Simulation summary

- full-Heusler CrCo2Ge, -4.5% isotropic strain within the (110) plane: MS2 magnetic moment 1.00 μB/atom